DFT results

At the r²SCAN with hybrid band edges level, the amorphous Ge$_{0.6}$Mg$_{0.4}$O$_{1.37}$N$_{0.15}$/GaN interface (remark: a learned potential made the glass; this method failed a lab check: barrier for electrons) shows a conduction band step from GaN to Ge$_{0.6}$Mg$_{0.4}$O$_{1.37}$N$_{0.15}$ of 1.025 eV.
At the r²SCAN+rVV10 with HSE06 band edges level, LiPb(10$\bar{1}$1) (R$\bar{3}$m) on an YCuS$_{2}$(100) (Pnma) substrate (remark: this method failed a lab check: a barrier's change between two metals on one substrate) shows an E$_{c}$ − E$_{F}$ at the interface of 0.24 eV and an E$_{F}$ − E$_{v}$ at the interface of 2.41 eV.